First-principles data

- RbCrP2Se4S3 (C2): r2SCAN+rVV10 energy above hull 1 meV/atom, cohesive energy 3.50 eV/atom, density 3.60 g/cm³
- Mg3AsN (P4/mbm): r2SCAN energy above hull 0.0 meV/atom, cohesive energy 3.45 eV/atom, density 3.61 g/cm³